At the ωB97X-D3(BJ) level, the product-side complex on the gas-phase silylation pathway from RhCl(PF3)2 + Si2H6 to Rh(SiH3)(PF3)2 + SiH3Cl (multiplicity: singlet) shows an entropy at 298 K and 1 bar relative to the separated reactants of -173.2 J/(mol K), a Rh-Si distance (additional bond between the two reactants) of 2.30 Å, a Rh-Si Mayer bond order (additional bond between the two reactants) of 0.86, a Rh-H distance (additional bond between the two reactants) of 1.65 Å, a Rh-H Mayer bond order (additional bond between the two reactants) of 0.56 and a P-Si distance (additional bond between the two reactants) of 3.09 Å.
According to ωB97X-D3(BJ), the reactant complex of the gas-phase reaction Hf(CH3O)(MeCp)2(CH3) + C6H5OH → Hf(OC6H5)(CH3O)(MeCp)2 + CH4 (singlet; second reactant: a molecular model of a phenolic hydroxyl; surface modeled: an oxidised carbon mask, or a resist) has an entropy at 298 K and 1 bar relative to the separated reactants of -189.3 J/(mol K) and a total Hirshfeld charge on the first reactant's atoms of 0.10 e.